Calculations on MoZrSi (Pnma) ((100) in-plane biaxial strain of +1%) with DFT (r2SCAN) yield a maximum distance from Zr to its first-shell neighbors of 3.116 Å and a strain perpendicular to the (100) plane of -0.824 %.
With PET-OMat-S (machine-learned potential), we obtain for AuV2 (I4/mmm) a formation energy from the elements of 0.01 eV per atom.
With PET-MAD-S 1.6 (machine-learned potential), we obtain for TiNb4 (I4/m) a C44 of 16.98 GPa, a Poisson's ratio ν_H in the Hill approximation of 0.418, a longitudinal wave velocity of the polycrystalline aggregate of 4.377 km/s, an aggregate shear-wave velocity V_S of 1.644 km/s and a Debye temperature Θ_D from the average sound velocity of 211.8 K.
Calculations on Hg3ZnS4 (Amm2) (Ima2 order) with Stillinger-Weber (force field) yield an energy per atom referenced to the P-43m atomic arrangement of 5.061 meV per atom.